Computed values

We ran PBE0 on ScInSi2O7 (C2) and found that its calculated Eg is 6.27 eV. When Sc3GaO6 (#146) (-0.5% biaxial strain in the (0001) plane) is calculated with r2SCAN, the unit-cell edge length a is 5.236 Å, the lattice constant c is 14.13 Å, the ρ is 4.463 g/cc, the average nearest-neighbor distance is 2.011 Å, the shortest Ga–X distance (X in the first shell) is 1.958 Å and the longest center-to-vertex distance in the Ga coordination polyhedron is 2.092 Å. When MgGeTi2O6 (R3) is calculated with PBE, the atomic volume is 11.3 A^3/atom. When a sheet of SnSb2S2Te2 (+1% biaxial strain in its plane) is calculated with HSE06@PBE (remark: doubtful), the electron affinity (EA) is 4.82 eV. We ran PBEsol on Pb2ScPS6 (#225) (at 2 GPa) and found that its density of states within about 0.2 eV of the Fermi energy is 0.434 states/eV per atom. We ran PBEsol on Si2CGe (#160) and found that its density of states within about 0.2 eV of the Fermi energy is 0.234 states/eV per atom and its average Fermi velocity is 8.121 10⁵ m/s. When BiCsF4 (#166) (at 3 GPa) is calculated with PBEsol, the atomic volume is 18.5 A^3/atom. We ran PBE on Al2In3Sb5 (#160) (at 1.5 GPa) and found that its atomic volume is 32.7 A^3/atom.